DFT results

Compound & Symmetry & System & Theory & Remark & Result & measured \\
\hline
orthorhombic zinc telluride (ZnTe) & Pmmn, No. 59 & (010) slab, film 13.2 angstroms in thickness & HSEsol & - & electron affinity 3.22 eV & ZnTe (zincblende, F-43m): electron affinity 3.53 eV \\
Zr3Mn3Ge2Si & - & (10-10) film, about 11 Å thick (on the ordered crystal's own axes), with Ga for the outermost Ge & HSE06 & doubtful & work function 3.61 eV & - \\
trigonal Hf$_3$Co$_2$NiSi$_3$ & P3m1, No. 156 & - & r2SCAN & - & density of states within about 0.2 eV of the Fermi level 0.249 states/eV per atom & - \\
PdGeS$_3$ & - & palladium-site gold in a sheet, sublattice concentration 1/4 & r2SCAN & doubtful & net spin moment of the cell 0.000 μB; largest spin moment on one atom 0.000 μB & - \\
V3C2 & R-3c & (0001) surface, 6.8 Å film & r2SCAN & - & density of states within about 0.2 eV of the Fermi level 0.295 states/eV per atom; spin polarisation near the Fermi level 42.98 %; largest spin moment on one atom 1.048 μB & - \\
PdAu & - & (100) thin film, ~9 Å thick ({0001} of the parent hexagonal lattice), outermost Au replaced by Ag & HSE06 & - & computed band gap 0.00 eV & - \\
r-BN & R3m & neutral B interstitial, 50-atom cell & r2SCAN & - & net spin moment of the cell 1 μB; largest spin moment on one atom 0.159 μB & - \\
SrHfP2 & R3m & (11-20) surface, 7.6 Å film & LDA & doubtful: it includes the strain energy of another functional's geometry & surface energy 1.13 J/m² & - \\
triclinic KZnB3O6 & P-1, triclinic & neutral interstitial Zn, 44-atom cell, chemical potentials of the pure elements & MACE-MPA-0 (machine-learned potential) & - & formation energy 2.01 eV & - \\
monoclinic Ca$_2$Rh$_2$Sb & C2/c, No. 15 & - & PBEsol & - & volume 21.4 Å³ per atom & - \\
orthorhombic Hg$_3$Zn$_2$SeTe$_4$ & Imm2, No. 44 & neutral selenium-on-tellurium antisite defect (site 4 of 4), pure-element reservoirs, 30-atom supercell & N12 & doubtful: it includes the strain energy of another functional's geometry & formation energy -0.17 eV & - \\
rhombohedral Sc$_8$Si$_3$Te$_4$Se & R$\bar{3}$m, No. 166 & - & r2SCAN+D3(BJ)-ATM & - & density of states within about 0.4 eV of the Fermi level 0.331 states/eV per atom & - \\
monoclinic VAu & P2$_1$/m, No. 11 & - & rMGGAC & - & computed band gap 0.00 eV & - \\
tetragonal Cs$_2$MgCdBi$_2$ & P$\bar{4}$m2, No. 115 & neutral cadmium-on-magnesium antisite defect, pure-element reservoirs, 24-atom supercell & PET-OMAD-S (machine-learned potential) & - & formation energy 0.54 eV & - \\
monoclinic Ti$_5$Ru$_8$Al$_3$ & P2/m, No. 10 & neutral titanium monovacancy (next to 1 Al, 8 Ru and 5 Ti), periodic cell with 32 atoms & HSE03 & - & density of states within about 0.4 eV of the Fermi level 0.453 states/eV per atom & - \\
trigonal Sr$_6$Rh$_2$Ag & P$\bar{3}$1m, No. 162 & (11$\bar{2}$0) slab, film 14.7 angstroms in thickness & PBEsol & - & density of states within about 0.2 eV of the Fermi level 0.727 states/eV per atom & - \\